At the r2SCAN+rVV10 level, a C atom (in C2H5; bonded to 3 H and C) of the adsorbed product of the step ZnEt2 → ZnEt* + Et* on W(110) with half a monolayer of O adsorbed at three-fold hollows in a (2×1) pattern (adsorption density 0.88 nm⁻²) (remark: the product may have lower forms) shows a C–H bond length of 1.09 Å, a bonded C–C distance of 1.54 Å and a height relative to the topmost heavy atom of the surface before adsorption of 1.9 Å. According to rev-vdW-DF2//r2SCAN+rVV10, the reaction HCl(g) → HCl(surface, split or whole) on 4H-SiC(000$\bar{1}$) with one H per top C atom, after an uptake of 6.1 HCl nm⁻² (0.98 nm² slab cell) (remark: r2SCAN+rVV10 missed its lab check on metals; a rebuilt layer, which a real surface needn't reach; on the hexagonally stacked one of this polytype's two terraces) has an average reaction energy from zero to this coverage of -0.57 eV and a mean reaction energy between 4.1 nm⁻² and this coverage of -0.53 eV.